DFT results

Formula; Case; Method; Remark; Result
amorphous In-Ga-Zn oxide (In:Ga:Zn = 2:1:3); "O atom (bonded to 2 In and 2 Zn; 2.65 Å from the defect) at an O vacancy (charge 0; the missing O was bonded to 1 In, 2 Ga and 1 Zn; nearest metals Ga at 1.5 Å, In at 1.9 Å, Zn at 2.0 Å, Ga at 2.4 Å and In at 3.2 Å)"; r2SCAN; "such values missed their lab check; a learned potential made the glass"; "oxygen-17 quadrupolar coupling C_Q 3.37 MHz; asymmetry parameter η of the electric field gradient tensor 0.51"
non-crystalline InGaZnO4; "O atom (bonded to 2 In and 1 Ga; 3.59 Å from the defect) at an O vacancy holding one H (charge +1; as H on metal; the missing O was bonded to 2 Ga and 2 Zn; nearest metals Zn at 1.7 Å, Ga at 1.7 Å, Ga at 2.3 Å, Zn at 2.6 Å and Zn at 3.6 Å)"; LAK on r²SCAN geometries; "such values missed their lab check; a learned potential made the glass"; oxygen-17 quadrupolar coupling C_Q 3.02 MHz
amorphous In-Ga mixed oxide with a molar In-to-Ga ratio of 3:1; "O atom (bonded to 2 In and 1 Ga; 2.95 Å from the defect) at an O vacancy (charge 0; the missing O was bonded to 2 In and 1 Ga; nearest metals Ga at 1.6 Å, In at 2.0 Å, In at 2.6 Å, In at 2.9 Å and In at 3.7 Å)"; LAK on r²SCAN geometries; "such values missed their lab check; a learned potential made the glass"; oxygen-17 quadrupolar coupling C_Q 5.35 MHz
amorphous multicomponent oxide with In, Ga and Zn cations in a mole ratio of 1:1:2; "O atom (bonded to 1 In, 1 Ga and 2 Zn; 3.59 Å from the defect) at an O vacancy holding one H (charge -1; as H on metal; the missing O was bonded to 1 In and 2 Zn; nearest metals Zn at 1.9 Å, Zn at 2.3 Å, Zn at 2.9 Å, In at 2.9 Å and Zn at 3.3 Å)"; HSE06 on r²SCAN geometries; "such values missed their lab check; a learned potential made the glass; it may ionize in a larger cell; metals trap two of the electrons, and in HSE06 such forms are almost never as stable as charge +1; includes a lasting rearrangement of the glass"; oxygen-17 quadrupolar coupling C_Q -3.07 MHz
amorphous multicomponent oxide with In, Ga and Zn cations in a mole ratio of 1:4:1; "O atom (bonded to 1 In and 3 Ga; to 1 In and 2 Ga without the defect; 2.75 Å from the defect) at interstitial H (charge -1; as a hydroxyl; nearest metals Ga at 2.4 Å, Ga at 2.4 Å, Ga at 2.5 Å, In at 2.7 Å and In at 2.9 Å)"; r2SCAN; "such values missed their lab check; a learned potential made the glass; metals trap two of the electrons, and in HSE06 such forms are almost never as stable as charge +1; includes a lasting rearrangement of the glass"; "oxygen-17 quadrupolar coupling C_Q 3.08 MHz; asymmetry parameter η of the electric field gradient tensor 0.33"
amorphous multicomponent oxide with In, Ga and Zn cations in a mole ratio of 3:1:2; "O atom (bonded to 1 In, 1 Ga and 1 Zn; 2.39 Å from the defect) at interstitial H (charge +1; as a hydroxyl; nearest metals Zn at 2.5 Å, In at 2.7 Å, Ga at 2.8 Å, Ga at 3.0 Å and In at 3.1 Å)"; r2SCAN; "such values missed their lab check; a learned potential made the glass; the structure isn't a minimum in HSE06"; "oxygen-17 quadrupolar coupling C_Q 4.88 MHz; asymmetry parameter η of the electric field gradient tensor 0.72"
amorphous multicomponent oxide with In, Ga and Zn cations in a mole ratio of 2:1:1; "O atom (bonded to 2 In and 1 Ga; 3.91 Å from the defect) at an O vacancy (charge 0; the missing O was bonded to 3 In; nearest metals In at 1.7 Å, In at 1.9 Å, In at 2.3 Å, In at 3.1 Å and Ga at 3.3 Å)"; HSE06 on r²SCAN geometries; "such values missed their lab check; a learned potential made the glass"; oxygen-17 quadrupolar coupling C_Q 4.17 MHz
amorphous Ga-Zn mixed oxide with a molar Ga-to-Zn ratio of 2:1; O atom (bonded to 2 Ga and 1 Zn at 1.89 to 2.03 Å), pristine structure from quench run 1; r2SCAN; "such values missed their lab check; a learned potential made the glass"; "oxygen-17 quadrupolar coupling C_Q 3.79 MHz; asymmetry parameter η of the electric field gradient tensor 0.46"
amorphous Ga-Zn mixed oxide with a molar Ga-to-Zn ratio of 5:1; "O atom (bonded to 3 Ga; 2.78 Å from the defect) (the higher in coupling of 2 such) at an O vacancy holding one H (charge +1; as H on metal; the missing O was bonded to 2 Ga and 1 Zn; nearest metals Ga at 1.9 Å, Ga at 2.0 Å, Ga at 3.2 Å, Ga at 3.3 Å and Zn at 3.5 Å)"; r2SCAN; "such values missed their lab check; a learned potential made the glass; the sign means little, as η is near 1"; "oxygen-17 quadrupolar coupling C_Q 4.62 MHz; asymmetry parameter η of the electric field gradient tensor 0.98"
amorphous multicomponent oxide with In, Ga and Zn cations in a mole ratio of 4:2:3; "O atom (bonded to 2 In, 1 Ga and 1 Zn; 3.55 Å from the defect) at an O vacancy holding one H (charge -1; as H on metal; the missing O was bonded to 2 In and 2 Ga; nearest metals In at 1.5 Å, Zn at 1.7 Å, In at 2.3 Å, Ga at 2.8 Å and Ga at 3.7 Å)"; HSE06 on r²SCAN geometries; "such values missed their lab check; a learned potential made the glass; metals trap two of the electrons, and in HSE06 such forms are almost never as stable as charge +1"; oxygen-17 quadrupolar coupling C_Q 2.17 MHz
amorphous In-Zn mixed oxide with a molar In-to-Zn ratio of 5:1; "O atom (bonded to 4 In; 3.29 Å from the defect) at an O vacancy holding one H (charge +1; as H on metal; the missing O was bonded to 1 In and 2 Zn; nearest metals In at 1.8 Å, Zn at 2.1 Å, Zn at 2.7 Å, In at 3.6 Å and In at 3.6 Å)"; HSE06 on r²SCAN geometries; "such values missed their lab check; a learned potential made the glass; the sign means little, as η is near 1"; oxygen-17 quadrupolar coupling C_Q -2.29 MHz
amorphous multicomponent oxide with In, Ga and Zn cations in a mole ratio of 2:2:1; "O atom (of a hydroxyl; neighbours Ga at 1.89 Å (which has 4 O), Zn at 2.15 Å (5 O); H at 0.967 Å; 0.97 Å from the defect) at interstitial H (charge +1; as a hydroxyl; nearest metals Ga at 2.3 Å, Zn at 2.6 Å, Ga at 2.9 Å, In at 3.1 Å and Ga at 3.2 Å)"; LAK on r²SCAN geometries; "such values missed their lab check; a learned potential made the glass; includes a lasting rearrangement of the glass"; "oxygen-17 quadrupolar coupling C_Q 7.25 MHz; asymmetry parameter η of the electric field gradient tensor 0.88"
amorphous Ga-Zn mixed oxide with a molar Ga-to-Zn ratio of 1:1; "O atom (bonded to 3 Zn; 2.51 Å from the defect) at an O vacancy holding one H (charge -1; as H on metal; the missing O was bonded to 1 Ga and 3 Zn; nearest metals Ga at 1.5 Å, Zn at 1.7 Å, Zn at 1.8 Å, Zn at 2.0 Å and Ga at 3.3 Å)"; LAK on r²SCAN geometries; "such values missed their lab check; a learned potential made the glass; metals trap two of the electrons, and in HSE06 such forms are almost never as stable as charge +1"; oxygen-17 quadrupolar coupling C_Q 3.82 MHz
amorphous In-Zn mixed oxide with a molar In-to-Zn ratio of 2:1; "O atom (bonded to 3 In; 2.42 Å from the defect) at interstitial H (charge -1; as H on metal; nearest metals In at 1.8 Å, In at 2.1 Å, In at 2.7 Å, Zn at 3.1 Å and Zn at 3.4 Å)"; HSE06 on r²SCAN geometries; "such values missed their lab check; a learned potential made the glass; usually not the lowest form at this charge; the sign means little, as η is near 1"; oxygen-17 quadrupolar coupling C_Q 4.87 MHz
amorphous multicomponent oxide with In, Ga and Zn cations in a mole ratio of 10:1:1; "O atom (bonded to 3 In and 1 Zn; to 2 In and 1 Zn without the defect; 3.26 Å from the defect) at an O vacancy holding two H (charge 0; as two H on metals; the missing O was bonded to 3 In and 1 Zn; nearest metals In at 2.1 Å, In at 2.2 Å, Zn at 2.3 Å, In at 3.1 Å and In at 3.2 Å)"; LAK on r²SCAN geometries; "such values missed their lab check; a learned potential made the glass"; oxygen-17 quadrupolar coupling C_Q 2.31 MHz
amorphous In-Zn mixed oxide with a molar In-to-Zn ratio of 1:1; "O atom (bonded to 2 In and 2 Zn; 3.99 Å from the defect) at interstitial H (charge -1; as H on metal; nearest metals In at 2.0 Å, In at 2.0 Å, Zn at 2.8 Å, In at 2.9 Å and In at 3.8 Å)"; HSE06 on r²SCAN geometries; "such values missed their lab check; a learned potential made the glass; usually not the lowest form at this charge"; oxygen-17 quadrupolar coupling C_Q 2.71 MHz